{"compound": "LiZnP (lithium zinc phosphide)", "space_group": "F-43m", "method": "vdW-DF3-opt2", "ρ_calc [g/cc]": 3.69, "formation energy with respect to competing phases [meV atom⁻¹]": -129}
{"compound": "Ca2MgGaN3", "space_group": "Cm", "method": "r²SCAN", "ρ_calc [g/cc]": 3.59, "formation energy with respect to competing phases [meV atom⁻¹]": 31, "crystal binding energy relative to isolated atoms [eV per atom]": 4.22}
{"compound": "tetragonal dimolybdenum boride", "space_group": "I4/mcm", "method": "r²SCAN", "ρ_calc [g/cc]": 9.20, "formation energy with respect to competing phases [meV atom⁻¹]": 24, "density of states at the Fermi level [per eV per atom]": 0.66, "observed": "density = 9.3 g/cm³"}
{"compound": "CsTlSe", "space_group": "P3m1", "method": "r2SCAN+rVV10", "ρ_calc [g/cc]": 5.87, "formation energy with respect to competing phases [meV atom⁻¹]": 68, "crystal binding energy relative to isolated atoms [eV per atom]": 2.82}